We ran HSE06 hybrid DFT on Al3RhCo4Ir4 intermetallic [P2/m] and found that its total magnetic moment per atom is 0.9 Bohr magnetons per atom. When V9O17 [P-1] (+0.75% biaxial strain in the (001) plane) is calculated with DFT (PBEsol), the total magnetic moment per atom is 0.4 Bohr magnetons per atom. We ran WC on CaFe4Sb12 skutterudite (spins ferromagnetic) and found that its total magnetic moment per atom is 0.1 Bohr magnetons per atom. We ran DFT (PBEsol) on LuVBiO [Pmma] and found that its total magnetic moment per atom is 0.0 Bohr magnetons per atom. We ran WC on TaRhCoZn intermetallic [F-43m] (remark: doubtful: the smearing may have much effect on the result) and found that its total magnetic moment per atom is 0.1 Bohr magnetons per atom. When hcp Co [P63/mmc] is calculated with r²SCAN-L, the total magnetic moment per atom is 1.6 Bohr magnetons per atom. As measured, it has a saturation moment per atom of 1.72 μB (bulk). We ran HSE06 hybrid DFT on copper molybdenum iodide (Cu2MoI6) [R-3] and found that its total magnetic moment per atom is 0.2 Bohr magnetons per atom. When cerium silver arsenide (CeAg3As2) [P-3m1] (on the lattice of CeAg3Sb2) is calculated with WC, the total magnetic moment per atom is 0.2 Bohr magnetons per atom. When cobalt manganese sulfide (CoMnS3) [P21/m] is calculated with DFT-LDA, the total magnetic moment per atom is 0.5 Bohr magnetons per atom. We ran HSE06 hybrid DFT on SrBiFeNbO6 [R3] (-2.25% biaxial strain in the (0001) plane, other dimensions held) and found that its total magnetic moment per atom is 0.4 Bohr magnetons per atom. When GdZn2SiGe [P4/nmm] is calculated with SCAN+rVV10, the total magnetic moment per atom is 1.4 Bohr magnetons per atom. When Fe7Co5PtNi [P4mm] (at 10 GPa) is calculated with DFT (PBEsol), the total magnetic moment per atom is 2.0 Bohr magnetons per atom. When iron cobalt arsenide (FeCoAs) [P-62m] is calculated with TM, the total magnetic moment per atom is 0.7 Bohr magnetons per atom. When sodium indium molybdenum fluoride (NaInMoF6) [P312] is calculated with r2SCAN meta-GGA (remark: doubtful: the cell isn't fully relaxed), the total magnetic moment per atom is 0.2 Bohr magnetons per atom. We ran optB86b-vdW on cobalt silicide (Co3Si) [Pm-3m] (spins alternating (111) planes) and found that its total magnetic moment per atom is 0.0 Bohr magnetons per atom. We ran r2SCAN meta-GGA on Sc3Mn2IrSnGe2 [Amm2] (+1.5% uniaxial strain along [010]) and found that its total magnetic moment per atom is 0.8 Bohr magnetons per atom. We ran HSE06 hybrid DFT on Er2TeS [R-3m] and found that its total magnetic moment per atom is 1.5 Bohr magnetons per atom. We ran r2SCAN meta-GGA on HfV2In intermetallic [P4/mmm] (on the lattice of HfZr2In) and found that its total magnetic moment per atom is 1.2 Bohr magnetons per atom. When Mn2Pt10AsP [I4/mmm] (spins ferromagnetic) is calculated with TPSS, the total magnetic moment per atom is 0.7 Bohr magnetons per atom. When HfVO4 [I-4m2] is calculated with DFT-LDA, the total magnetic moment per atom is 0.2 Bohr magnetons per atom. When Mn4Co3Ni intermetallic [P4/mmm] is calculated with OFR2, the total magnetic moment per atom is 2.1 Bohr magnetons per atom. We ran DFT (PBEsol) on hafnium titanium bromide (HfTiBr6) [Fm-3m] (remark: not the ground state) and found that its total magnetic moment per atom is 0.2 Bohr magnetons per atom. We ran DFT (PBEsol) on TiIrCo4 [F-43m] and found that its total magnetic moment per atom is 1.0 Bohr magnetons per atom. When scandium bismuth iron oxide (ScBi2FeO6) [R-3] is calculated with DFT (PBEsol) (remark: doubtful: the cells may be in different spin or electronic states, so their differences needn't come from the stated change), the total magnetic moment per atom is 0.5 Bohr magnetons per atom.